Calculated properties

formula  symmetry  case  functional  remark  result
SiC (silicon carbide)  P63mc, no. 186  substitutional Bi on the Si site at the (5,3) triple Shockley stacking fault on the (0001) plane, 4H polytype, Zhdanov stacking sequence running towards the silicon face, in the +1 charge state  r2SCAN (VASP)  not checked against measurements; uncertain by about 0.01 eV from the potential step across the fault  segregation energy (on the site nearest the fault plane, negative if bound, from the bulk's hexagonal site, from the side of the polar fault on which the guest's energy is lower) 0.209 eV; segregation energy (on the lowest site near the fault, negative if bound, from the bulk's hexagonal site, from the side of the polar fault on which the guest's energy is lower) 0.133 eV
Ru  P63/mmc  Pd on Ru's site at the top of the slip by 1/3[-12-10] on (10-10)  RPBE on r2SCAN geometries  not checked against measurements; the reference site may not be converged  E_seg at the site nearest the fault plane, negative for binding -0.330 eV
substitutional B at the Nb site 3.3 Å below the Si-terminated NbSi2(10-12) surface  -  B displaced from the lattice site after relaxation  RPBE on rescaled rev-vdW-DF2 geometries  the same calculation in rev-vdW-DF2 missed its lab check on pure metals; metastable, as the impurity lies lower away from the site; reference state: metastable, as the impurity lies lower away from the site  energy of segregation from the corresponding site 4.1 Å deep to this site (negative if favorable) -0.93 eV
RhAl (rhodium aluminide)  Pm-3m, no. 221  V substituting for Rh at the (110) antiphase boundary, displacement vector 1/2[1-11], after lateral displacement from the ideal structure  r²SCAN  not checked against measurements  E_seg at the site nearest the fault plane, negative for binding 0.026 eV